Computed values

According to HSE06 on r2SCAN+rVV10 geometries, a proton bound to O at the 180° domain wall on (21-30) in wurtzite ZnO (an IDB* with a kink every 2½ cells, whose step moves those kinks, charge +1, one defect per 89 Å² of wall) (remark: not checked against measurements; the defect partly reverses its neighbours; uncorrected for its images' field, which can attract the wall) has a barrier for the wall to step through the defect (easier direction) of 0.597 eV, a barrier for the wall to step through the defect (harder direction) of 0.597 eV, a highest overall climb for the wall to pass the defect (easier direction) of 0.829 eV and a highest overall climb for the wall to pass the defect (harder direction) of 0.883 eV.
According to r²SCAN, an O atom (bonded to 1 Ga and 2 Zn; 3.42 Å from the defect) at an O vacancy holding two H (charge +2; as one H on metal and a hydroxyl; the missing O was bonded to 1 Ga and 3 Zn; nearest metals Zn at 1.8 Å, Zn at 1.9 Å, Zn at 2.1 Å, Ga at 2.4 Å and In at 3.4 Å) in amorphous mixed oxide of indium, gallium and zinc in the atomic proportions 1:2:1 (remark: not checked against measurements; a learned potential made the glass; without the cell's charged background, about 0.2 eV higher per unit of positive charge; with the core hole its sign may differ) has an initial-state O 1s binding-energy shift (relative to its element's mean in the defect-free film) of -0.60 eV and an initial-state O 1s binding-energy shift (relative to the same atom without the defect) of 0.04 eV.
At the DD-r2SCAN level, a C_Ge-V_Ge pair in diamond-cubic germanium [Fd-3m, cubic] (total magnetization (μB): 2 for q = -2, 1 for q = -3) (remark: the spin is unsure; less sure for a partly filled level; depends on the cell's size; such values missed their lab check) shows an emission width at 0 K (hole capture at charge -3) of 0.06 eV.
At the r²SCAN level, off-center substitutional Cl at the Hf site in dihafnium silicide [I4/mcm, tetragonal] (remark: not checked against measurements) shows a formation energy relative to that of Cl's most stable site (extreme Hf-rich limit, where a native defect costs no energy) of 5.62 eV, a formation energy relative to that of Cl's most stable site (extreme Si-rich limit, where a native defect costs no energy) of 0.00 eV and a formation energy relative to that of Cl's most stable site (chemical potentials midway between their two extremes) of 2.30 eV.
At the HSE level, Ag on Sn's site in free-standing monolayer SnO (remark: not checked against measurements) shows a formation energy when neutral (from fcc Ag and α-Sn) of 2.74 eV.
According to transition-state theory on HSE06-D3(BJ)//r2SCAN+rVV10 (no better than guessing on published processes), the initial uptake of MoCl5 after the inhibitor (dimethylamino)trimethylsilane (100 Pa; a full layer wherever it stays) on W native oxide (a-WO3 model, OH coverage 4.1 nm⁻²) versus a-SiO2 (OH coverage 4.1 nm⁻²) (10 Pa precursor partial pressure) (remark: r2SCAN+rVV10 missed its lab check on sticking probabilities; first steps on ideal surfaces, not a film's selectivity; one patch of a glass that a learned potential made; the limits are for a further step that takes 1 s or no time; the slab has a lower form; this approach missed its lab check on selectivity; uptake on oxidised W may be too high) has a lower limit of log10 of the uptake rate on oxidised W over that on SiO2 (250 °C) of 2.3 and a upper limit of log10 of the uptake rate on oxidised W over that on SiO2 (250 °C) of 4.6.
According to PBEsol ΔSCF on r2SCAN+rVV10 geometries, an N atom (bonded to H and 2 C, and to Mo of the surface) of intact adsorbed imidazole on bare Mo(110) (coverage 0.89 per nm²) (remark: not checked against measurements) has a core-level N 1s binding-energy shift (relative to N bonded to H and 2 C in gaseous imidazole, after adding the adsorbate-free surface's work function) of -2.16 eV.
At the PBE0-D3(BJ) level, the gas-phase reaction SiH3(iPr) → SiH2 + C3H8 shows a reaction enthalpy at 298 K of 229.7 kJ/mol and a reaction entropy at 298 K and 1 bar of 149 J/(mol K).